Computed values

MnAs2O6 (space group P-31m) by PBEsol+DMFT at 600 K with no U on the anions => photon energy at which an insulator's absorption reaches 5 per μm by DMFT 3.6 eV, absorption coefficient at 633 nm by DMFT 0.0 per μm, reflectance at 633 nm by DMFT 12 %, gap of the paramagnet in DMFT's optics 2.2 eV, solar absorptance of a 200 nm film by DMFT 3.6 %